DFT results

crystal  case  theory  remark  N_contacts/A for Hf(film)–Si(electrode) [per nm²]  length of the shortest contact between hafnium in the film and silicon in the electrode [Å]  average Hf–Si contact length (Hf in the film, Si in the electrode) [Å]
a shorted capacitor of polar (Pca21) Hf0.5Zr0.5O2 (001) between Si-ended CoSi2(001) electrodes  8 cation planes thick, ordered alloy, fluorite-type CoSi2 strained to fit the film, abrupt single-domain model, polarization counted from cubic fluorite, with 1 O added for each outermost cation at its top interface, polarized toward the top interface, at the interface that the polarization points away from  r2SCAN+rVV10  not checked against measurements; the electrode is strained by up to 5.1%; an electrode reconstructed  11.4  3.22  3.32